hybrid DFT (HSE06) run on gallium(III) phosphide, nearest-neighbor O_P–Si_Ga pair, charge +1, spin 1/2, about Cs symmetry, nucleus: Ga with 4 P at 2.36 to 2.39 Å, 3.82 Å from the atom with the most spin, mean of 2 alike (remark: this charge is never the stable one; the isotropic part lacks core polarization) finished: isotropic hf interaction constant a of ⁶⁹Ga = 53.5 MHz, dipolar hyperfine coupling T(⁶⁹Ga) (A∥ = A_iso + 2T) = 2.06 MHz
HSE06 on r²SCAN+rVV10 geometries run on T-phase (P42/nmc) Hf0.5Zr0.5O2 (001) film with 6 layers of metal ions and vacuum on both sides, indexed on a 3.6 × 3.6 × 5.2 Å cell, Hf and Zr in alternate planes, with 2 HCl taken up on each face per 26 Å² cell (remark: not checked against measurements; the bare film is only metastable) finished: adsorption energy per HCl relative to the bare film (negative if favorable) = -1.103 eV
DFT (r2SCAN) run on IrAl [Pm-3m], rhenium diffusing by the vacancy mechanism, on Al's site, paired with a vacancy of Al (remark: not checked against measurements; the ideal crystal is unstable in this method; an upper bound; activation energies built on it missed their lab check) finished: migration energy for three-dimensional diffusion = 3.03 eV, maximum saddle-point energy of the dopant-moving jumps, with the lowest dopant–vacancy pair as zero = 2.27 eV
DFT (r2SCAN) run on boron arsenide [F-43m], in tension along [221], other stresses relaxed finished: minimum B–As distance at maximum stress among atoms that are neighbors in the unstrained crystal = 2.07 Å, max. B-As interatomic distance at max. stress (zero-strain neighbor list) = 2.37 Å
rev-vdW-DF2 run on dissociation SiH3Cl* → SiH3* + Cl* on the mixed Ru/Si-terminated RuSi(110) surface (CsCl structure) precovered with 6.2 CO per nm², 0.97 nm² cell (remark: not checked against measurements; it may split as it lands; the surface itself rearranges) finished: energy of reaction with all species adsorbed separately = 0.05 eV
ωB97X-D3(BJ) run on entrance-channel complex of the gas-phase ZnCl2 + SiH2I2 → ZnClI + SiH2ClI exchange reaction, singlet finished: Zn–Cl distance (bond broken in the reaction) = 2.14 Å, zinc-chlorine bond order from Mayer analysis for the bond that the reaction breaks = 1.00, Si–I distance (bond broken in the reaction) = 2.42 Å, silicon-iodine bond order from Mayer analysis for the bond that the reaction breaks = 1.12, r(Zn–I) for the bond made in the reaction = 2.95 Å, Zn–I Mayer BO (bond made in the reaction) = 0.24
DFT (r2SCAN) run on hafnium [P63/mmc], interstitial N at the I2 stacking fault on (0001) (remark: not checked against measurements) finished: minimum segregation energy over the fault sites (E_seg < 0 when bound) = -0.005 eV
hybrid DFT (HSE06) run on diamond cubic Si [Fd-3m], Al on Si's site next to N on Si's site, net spin 0 μB at charge 0 and 1 μB at charge -1 (remark: such values missed their lab check) finished: spectral width of the emission at T = 0 K (h⁺ capture, initial q = -1) = 0.11 eV
rev-vdW-DF2 run on surface reaction (CH3)2NNH2_ads → CH3N(CH2)NH2_ads + H_ads on Ir(111) with 7.8 × 10¹⁴ cm⁻² of preadsorbed NH, 1.03 nm² cell (remark: the layer has a lower arrangement that the search missed) finished: breaking C-H bond distance at the TS = 1.53 Å, TS imaginary mode frequency with a frozen slab (absolute value) = 891 1/cm, net Bader charge on the adsorbate in the activated complex = -0.06 e, ZPE correction to the forward barrier = -0.16 eV
RPBE run on Na at the Cu(111)/β-Si3N4(0001) coincidence interface, one solute atom per 0.50 nm², matched at 9:1 surface cells, rotated by 0°, Si3N4 strained by -0.3% and -0.3% (remark: the same calculation in r2SCAN missed its lab check; an idealized interface, with no sites tried inside the Si3N4; the conductor would break within itself first; the fracture surfaces are metastable) finished: change in Griffith work of interfacial separation per solute atom (Rice-Wang, negative if embrittling), solute on the copper fracture surface = -1.13 eV
rev-vdW-DF2 run on reaction MoCp(CO)(NO)* → MoCp(CO)* + NO* on Mo(321) finished: TS imaginary mode frequency with a frozen slab (absolute value) = 59 1/cm, net Bader charge on the adsorbate in the activated complex = -2.31 e
DFT (r2SCAN) run on Ge dangling bond back-bonded to three Ge atoms near the SiO2/Ge(001) interface, 1.0 Å into the Ge from interface 2, Fermi level at the VBM of Ge, against H2 molecules (remark: one site in one model; not checked against measurements) finished: defect formation energy from the H-passivated site, charge state 0 = 0.77 eV, defect formation energy from the H-passivated site, charge state -1 = 0.51 eV
PBEsol ΔSCF on r²SCAN+rVV10 geometries run on hydroxylated monoclinic HfO2(-111), with 2.3 terminal OH and 2.3 bridging OH per nm², N atom (bonded to 2 C and Zr, and to Hf of the surface) of intact adsorbed ZrCp(NMe2)3, coverage 0.76 per nm² (remark: not checked against measurements) finished: N 1s chemical shift relative to N bonded to 2 C and Zr in gaseous cyclopentadienyltris(dimethylamido)zirconium, averaged over 3 such atoms = 0.23 eV
r²SCAN+rVV10 run on single Sc atom on freestanding monolayer 1H-WSe2 with an O_Se substitutional defect in the upper face (remark: not checked against measurements) finished: penetration barrier from above, relative to the landing site = 2.98 eV, permeation barrier through the sheet from the lower side, relative to the adsorption site where the atom lands = 1.47 eV
r²SCAN with semicore states run on amorphous In-Ga-Zn oxide (In:Ga:Zn = 1:4:1), O atom (bonded to 3 Ga at 1.83 to 2.11 Å), defect-free, quenched sample 6 (remark: such values missed their lab check; a learned potential made the glass) finished: nuclear quadrupole coupling constant C_Q of ¹⁷O = 4.04 MHz
RPBE//r²SCAN+rVV10 run on amorphous SiO2 with 4.1 F per nm², etch step (*O)2SiF2 + Cl(g) → (*O)SiClF2 + *O• (Cl• breaking the Si-O back bond, from the Si side), at a site where one Si atom starts bonded to F at 1.56, F at 1.58, O at 1.60, O at 1.61 Å, 1.45 nm² cell (remark: r2SCAN+rVV10 missed its lab check on barriers; a lower path may exist; one patch of a glass that a learned potential made; one site of one small amorphous model; semilocal DFT tends to lower or remove radicals' barriers; the surface is metastable, as it has a lower form; without the halogen atom's spin-orbit coupling) finished: TS energy relative to separated reactants = 1.50 eV